Simulation summary

compound & space group & case & functional & remark & result \\
\hline
cubic AgCu & Pm-3m, No. 221 & in the PdCu lattice & rSCAN & - & near-Fermi-level density of states (DOS, window half-width ≈ 0.2 eV) 0.260 states/eV per atom; mean carrier speed at the Fermi energy 13.62 10⁵ m/s \\
trigonal Ga₃AsSb₂ & P3m1, No. 156 & at p = 8 GPa & DFT (r2SCAN) & - & near-Fermi-level density of states (DOS, window half-width ≈ 0.2 eV) 0.013 states/eV per atom \\
V2RhSi2 & P4/mbm & - & DFT (r2SCAN) & - & density ρ 6.603 g/cm³; average nearest-neighbor distance ⟨d_NN⟩ 2.392 Å; lattice parameter a 6.131 Å; unit cell dimension c 3.492 Å; average nearest-neighbor distance at the 15-coordinate V site 2.828 Å \\
monoclinic BaW₂Se₆ & C2/m, No. 12 & - & DFT (r2SCAN) & doubtful & harmonic mean of the directional hole effective masses 0.693 mₑ \\
hexagonal Ba₃NP & P6₃/mmc, No. 194 & - & PET-OMAD-S+D3(BJ) (machine-learned potential) & doubtful: the cell is unstable against strain in DFT & C11 86.84 GPa; C12 21.94 GPa; C13 14.80 GPa; C33 96.19 GPa; C44 -29.08 GPa \\
rhombohedral Pt₃Te₅Se & R3, No. 146 & - & rVV10 & - & formation energy from the elements -0.34 eV/atom \\
trigonal HfSn₂O₆ & P-31m, No. 162 & uniaxially strained by +2.4% along [0001] & LC-ωPBE & - & theoretical direct band gap 10.74 eV; total energy per atom referenced to zero strain 3.699 meV per atom; uniaxial stress σ (positive in tension) 4.216 GPa \\
trigonal Sc₂O₂Te & P-3m1, No. 164 & - & DFT-PBEsol & - & near-Fermi-level density of states (DOS, window half-width ≈ 0.2 eV) 0.130 states/eV per atom \\
YSc3S8 & P1 & - & hybrid DFT (HSE06) & - & theoretical E_g 2.48 eV \\
tetragonal ordered In₀.₂Al₀.₈As₀.₈Sb₀.₂ & I-4m2, No. 119 & - & MS-PBEl & - & m_e* 0.12 mₑ \\
YZr2Pt3 & P4/mmm & - & PET-MAD-S 1.6 (machine-learned potential) & - & V/N 19.8 A^3/atom \\
tetragonal LaRh₂GeP & I4mm, No. 107 & - & DFT-PBEsol & - & C33 194.1 GPa; C44 91.62 GPa; direction-averaged Drude plasma frequency 3.645 eV; intraband plasma energy for polarisation parallel to the basal plane 3.191 eV; intraband plasma frequency ω_p (E ∥ c) 4.416 eV; (ρλ)_avg over directions 14.72 10⁻¹⁶ Ω m² \\